Simulation summary

With Boltzmann equation in PET-MAD, on a structure that the potential relaxed and DFT didn't, we obtain for Na3Ag2GaS4 in P21/c (temperature: 300) a relative coherence contribution to the lattice thermal conductivity at room temperature (BTE, machine-learned potential) of 50.95 %, a 4-phonon scattering normalised by total scattering for heat-transporting modes at room temperature (phonon Boltzmann equation, MLFF) of 16.0 %, a Λ50 at room temperature (phonon BTE, MLIP) of 6.3 nm, a BTE-calculated a-axis lattice thermal conductivity κL at room temperature using a machine learning potential (MLP) of 0.41 W/(m K), a BTE-calculated LTC along the b axis at room temperature using a machine-learning force field (MLFF) of 0.57 W/(m K) and a κL along c at room temperature (MLIP-BTE) of 0.38 W/(m K).
With Boltzmann equation in PET-MAD, on a structure that the potential relaxed and DFT didn't, we obtain for Na4TeO5 in P21/c (temperature: 300) a relative coherence contribution to the lattice thermal conductivity at room temperature (BTE, machine-learned potential) of 12.68 %, a 4-phonon scattering normalised by total scattering for heat-transporting modes at room temperature (phonon Boltzmann equation, MLFF) of 5.8 %, a Λ50 at room temperature (phonon BTE, MLIP) of 25.7 nm, a BTE-calculated a-axis lattice thermal conductivity κL at room temperature using a machine learning potential (MLP) of 3.13 W/(m K), a BTE-calculated LTC along the b axis at room temperature using a machine-learning force field (MLFF) of 3.98 W/(m K) and a κL along c at room temperature (MLIP-BTE) of 3.54 W/(m K).
With Boltzmann equation in PET-OMat, on a structure that the potential relaxed and DFT didn't, we obtain for SmS2 in C2/m (temperature: 300) a relative coherence contribution to the lattice thermal conductivity at room temperature (BTE, machine-learned potential) of 1.76 %, a 4-phonon scattering normalised by total scattering for heat-transporting modes at room temperature (phonon Boltzmann equation, MLFF) of 4.9 %, a Λ50 at room temperature (phonon BTE, MLIP) of 36.8 nm, a BTE-calculated a-axis lattice thermal conductivity κL at room temperature using a machine learning potential (MLP) of 6.76 W/(m K), a BTE-calculated LTC along the b axis at room temperature using a machine-learning force field (MLFF) of 5.19 W/(m K) and a κL along c at room temperature (MLIP-BTE) of 5.22 W/(m K).
Calculations on Ca2BN2Cl in R-3m (temperature: 300) with Boltzmann equation in PET-MAD, on a structure that the potential relaxed and DFT didn't yield a relative coherence contribution to the lattice thermal conductivity at room temperature (BTE, machine-learned potential) of 1.97 %, a 4-phonon scattering normalised by total scattering for heat-transporting modes at room temperature (phonon Boltzmann equation, MLFF) of 23.0 %, a Λ50 at room temperature (phonon BTE, MLIP) of 15.8 nm, a BTE-calculated a-axis lattice thermal conductivity κL at room temperature using a machine learning potential (MLP) of 8.28 W/(m K), a BTE-calculated LTC along the b axis at room temperature using a machine-learning force field (MLFF) of 8.28 W/(m K) and a κL along c at room temperature (MLIP-BTE) of 5.10 W/(m K).